Simulation summary

formula	symmetry	case	theory	valence band maximum below the vacuum level [eV]
Cs2IrFCl5	I4mm	(100) surface, 3.6 Å film	hybrid DFT (HSE06)	6.76
KScSe2	-	slab model of the (11-20) surface, film thickness ~14 Å, plane indexed on the ordered lattice	hybrid DFT (HSE06)	4.90
silver thioarsenate (Ag3AsS4)	#121	(100) face, t_film = 14.1 Å	optPBE-vdW	6.07
InAlSe2(100) slab	#140	t_film = 4.1 Å	SG4	5.18
Cs3Rb2CuSb2	R-3m	(10-10) surface, 9.0 Å film	HISS	1.50
EuTiO3Cl(110) slab	#12	t_film = 10.7 Å	hybrid DFT (HSE06)	7.62
BaMgO2(100) slab	#129	t_film = 11.8 Å	OFR2	3.97
CaP4(010) slab	#14	t_film = 7.7 Å	r²SCAN+D3(BJ)-ATM	4.51
Hg2SnSiAs4(100) slab	#82	t_film = 15.0 Å	hybrid DFT (HSE06)	4.97
CoAsO4(110) slab	#74	t_film = 6.0 Å	DFT-LDA	6.26
YScAl2N4(11-20) slab	#160	t_film = 7.8 Å	r²SCAN+SOC	3.64
HfZrS4	C2/c	sheet, 1 layer	r²SCAN+D3(BJ)+SOC	6.67